wurtzite gallium nitride (P6₃mc), Fe atom occupying a Ga lattice site complexed with the N self-interstitial, charge -1, spin 3/2, about Cs symmetry, nucleus: Fe with 5 N at 1.91 to 2.10 Å, part of the defect and with the most spin | PBEsol on HSE06 geometries | net spin within the atom's Voronoi cell 2.659 electrons
monoclinic hafnium oxide, Nb atom occupying a Hf lattice site complexed with H in an interstitial position, charge +1, spin 1/2, about C1 symmetry, nucleus: Hf with 7 O at 2.04 to 2.24 Å, 3.52 Å from the atom with the most spin | HSE06 hybrid DFT | net spin within the atom's Voronoi cell 0.003 electrons | d-projected spin magnetization within the atom's PAW sphere 0.002 electrons
4H-SiC (P63mc), S on C's site next to vanadium (V, which isn't a vacancy) on Si's site, 4H polytype, charge +2, spin 1/2, on the quasi-cubic site of C and the quasi-cubic site of Si, about Cs symmetry, nucleus: Si with 4 C at 1.87 to 1.90 Å, 3.19 Å from the atom with the most spin, mean of 2 alike | HSE06 hybrid DFT | net spin within the atom's Voronoi cell 0.002 electrons | s contribution to the site's PAW-sphere spin magnetisation 0.001 electrons | p-orbital spin population in the atom's PAW sphere 0.001 electrons
α-quartz silica, Ga atom occupying a Si lattice site complexed with a S atom occupying an O lattice site, charge +2, spin 1/2, about C1 symmetry, nucleus: S with 1 O at 1.58 Å and 1 Si at 2.35 Å, part of the defect and with the most spin | PBEsol on HSE06 geometries | net spin within the atom's Voronoi cell 0.657 electrons
monoclinic ZrO2 (P21/c), Cl on O's site next to Ga on Zr's site, charge -1, spin 1/2, on the O site with 3 Zr at a mean 2.09 Å, about C1 symmetry, nucleus: Zr with 7 O at 2.05 to 2.30 Å, 5.64 Å from the atom with the most spin | HSE06 hybrid DFT (remark: this charge is never the stable one) | net spin within the atom's Voronoi cell 0.006 electrons | s contribution to the site's PAW-sphere spin magnetisation 0.002 electrons | d-projected spin magnetization within the atom's PAW sphere 0.005 electrons
diamond cubic Si (Fd-3m), Pt on Si's site next to Se on Si's site, charge 0, spin 1, about C3v symmetry, nucleus: Si with 4 Si at 2.36 Å, 5.94 Å from the atom with the most spin, mean of 6 alike | r2SCAN on HSE06 geometries (remark: the ground state is unsure; sensitive to the k-mesh) | net spin within the atom's Voronoi cell 0.038 electrons
hexagonal lanthanum oxide, Cu atom occupying a La lattice site, charge +1, spin 1/2, about C1 symmetry, nucleus: La with 7 O at 2.33 to 2.81 Å, 2.81 Å from the atom with the most spin | r2SCAN on HSE06 geometries (remark: a lower, rearranged state exists) | net spin within the atom's Voronoi cell -0.005 electrons
wurtzite aluminum nitride (P6₃mc), Mg atom occupying an Al lattice site complexed with an Y atom occupying an Al lattice site, charge 0, spin 1/2, about Cs symmetry, nucleus: Al with 4 N at 1.87 to 1.90 Å, 4.52 Å from the atom with the most spin, mean of 2 alike | HSE06 hybrid DFT | net spin within the atom's Voronoi cell 0.004 electrons | p-orbital spin population in the atom's PAW sphere 0.003 electrons | d-projected spin magnetization within the atom's PAW sphere 0.001 electrons
HZO (Pc), Cr atom occupying a Hf lattice site, polar orthorhombic phase, Hf and Zr in alternate (001) planes, charge -2, spin 2, about C1 symmetry, nucleus: Zr with 7 O at 2.05 to 2.24 Å, 3.39 Å from the atom with the most spin | HSE06 hybrid DFT | net spin within the atom's Voronoi cell 0.003 electrons | s contribution to the site's PAW-sphere spin magnetisation 0.001 electrons | d-projected spin magnetization within the atom's PAW sphere 0.002 electrons
zinc-blende GaP (F-43m), Cd on Ga's site next to O on P's site, charge -1, spin 1/2, about C3v symmetry, nucleus: Ga with 4 P at 2.36 to 2.37 Å, 3.99 Å from the atom with the most spin, mean of 3 alike | DD-PBE0 on HSE06 geometries (remark: this charge is never the stable one; probably depends on the cell's size) | net spin within the atom's Voronoi cell 0.007 electrons
zinc-blende SiGe (F-43m), interstitial Co, an ordered alloy, charge 0, spin 3/2, about Td symmetry, nucleus: Si with 4 Ge at 2.40 Å, 9.9 Å from the atom with the most spin, mean of 12 alike | PBEsol on HSE06 geometries (remark: not a gapped ground state in this method) | net spin within the atom's Voronoi cell 0.007 electrons
rutile TiO2 (P42/mnm), F on O's site next to F on O's site, charge 0, spin 1, about C2 symmetry, nucleus: Ti with 6 O at 1.91 to 2.00 Å, 3.56 Å from the atom with the most spin, mean of 2 alike | r2SCAN on HSE06 geometries | net spin within the atom's Voronoi cell 0.026 electrons